DFT results

Q: What does DFT-r2SCAN give for Rb3Hg2F9 [P-3m1]?
A: The magnetization M is 0.00 μ_B/atom.

Task: estimate the DFT-r2SCAN result for NaLi3U2Se6 [C2/m].
Answer: magnetization M 0.33 μ_B/atom

Q: What does r²SCAN+U give for Mn2NbO7P [Cm, #8]?
A: The magnetization M is 0.00 μ_B/atom.

Q: What does DFT-r2SCAN give for PuNiBaS4 [P-1, #2]?
A: The magnetization M is 0.00 μ_B/atom.

Task: estimate the r²SCAN+U result for Na2V3F8 [C2/m].
Answer: magnetization M 0.00 μ_B/atom

Task: estimate the DFT-r2SCAN result for IrLa3Ge3 [C2/m, #12].
Answer: magnetization M 0.13 μ_B/atom

Task: estimate the r²SCAN+U+rVV10 result for VSrNa2Cl6 [R3, #146].
Answer: magnetization M 0.30 μ_B/atom

Q: What does DFT-r2SCAN give for IrMn2 [Pnma, #62]?
A: The magnetization M is 0.00 μ_B/atom.